| Crystal | Symmetry | Functional | Result |
|---|---|---|---|
| BaAu2SnSe4 | No. 23 | r2SCAN | powder d 20.1 pm/V; largest d with pump and harmonic polarised alike 27.5 pm/V; Miller ratio 0.075 pm/V |
| sodalite-type Mg4P6N12S | - | r2SCAN | powder d 2.18 pm/V; largest d with pump and harmonic polarised alike 2.98 pm/V; refractive index 1.921; Miller ratio 0.112 pm/V |
| Ca2GeB2O7 | No. 113 | r2SCAN | powder d 0.03 pm/V; largest d with pump and harmonic polarised alike 0.04 pm/V; Miller ratio 0.003 pm/V |
| InB5O8(OH)2 | C2 | r2SCAN | powder d 0.37 pm/V; largest d with pump and harmonic polarised alike 0.53 pm/V; Miller ratio 0.048 pm/V |
| Mg3Sn2O7 | No. 36 | r2SCAN | powder d 0.68 pm/V; largest d with pump and harmonic polarised alike 1.57 pm/V; Miller ratio 0.038 pm/V |
| Ge2ON2 | No. 36 | r2SCAN | powder d 2.71 pm/V; largest d with pump and harmonic polarised alike 5.61 pm/V; Miller ratio 0.119 pm/V |
| La2Se2S | Cmc21 | r2SCAN | powder d 13.7 pm/V; largest d with pump and harmonic polarised alike 22.2 pm/V; Miller ratio 0.057 pm/V |
| La4Cu4O4SeS3 | P4mm | r2SCAN | powder d 0.57 pm/V; largest d with pump and harmonic polarised alike 0.68 pm/V; Miller ratio 0.003 pm/V |
| SrAl2O4 | P21 | r2SCAN | powder d 0.15 pm/V; largest d with pump and harmonic polarised alike 0.27 pm/V; Miller ratio 0.028 pm/V |
| BaAu2GeS4 | No. 23 | r2SCAN | powder d 11.9 pm/V; largest d with pump and harmonic polarised alike 16.2 pm/V; Miller ratio 0.082 pm/V |
| KCa4(BO3)3 | Ama2 | r2SCAN | powder d 0.41 pm/V; largest d with pump and harmonic polarised alike 0.66 pm/V; Miller ratio 0.052 pm/V |
| Sn6SiO8 | P63mc | r2SCAN | powder d 3.64 pm/V; largest d with pump and harmonic polarised alike 7.60 pm/V; Miller ratio 0.052 pm/V |
| Be2Si2AsP3 | No. 5 | r2SCAN | powder d 18.3 pm/V; largest d with pump and harmonic polarised alike 26.5 pm/V; Miller ratio 0.037 pm/V |
| defect chalcopyrite mercury gallium sulfide | No. 82 | r2SCAN | powder d 22.1 pm/V; largest d with pump and harmonic polarised alike 30.2 pm/V; Miller ratio 0.170 pm/V |
| SrMg3SnN4 | No. 8 | r2SCAN | powder d 12.9 pm/V; largest d with pump and harmonic polarised alike 24.3 pm/V; Miller ratio 0.126 pm/V |
| C11H10Cl2N4OZn | No. 43 | r2SCAN | powder d 1.83 pm/V; largest d with pump and harmonic polarised alike 2.81 pm/V; Miller ratio 0.348 pm/V |